At the transition-state theory on rev-vdW-DF2//r²SCAN+rVV10 level, H2 adsorbed on a full inhibitor layer of hexamethyldisilazane (bound by SiMe3(NHSiMe3) + H* → SiC3H9* + SiC3H11N; 2.8 per nm²) on amorphous SiO2 with 4.1 OH per nm² (1.45 nm² cell) (remark: r2SCAN+rVV10 missed its lab check on layers' densities and losses; one patch of a glass that a learned potential made; the slab has a lower form) shows a log10 of the molecular desorption rate constant in s⁻¹ at 150 °C of 11.9, a log10 of the molecular desorption rate constant in s⁻¹ at 250 °C of 11.8, a log10 of the molecular desorption rate constant in s⁻¹ at 350 °C of 11.7 and a log10 of the molecular desorption rate constant in s⁻¹ at 450 °C of 11.6.